DFT results

Calculations on titanium molybdenum manganese boride (TiMo₃Mn₂B₄) (Amm2) with r²SCAN yield a ΔHf of -0.57 eV atom⁻¹.